DFT results

r2SCAN+rVV10 run on BaBr2HgO2Pb (space group No. 8) finished: electron band mass = 0.77 m_e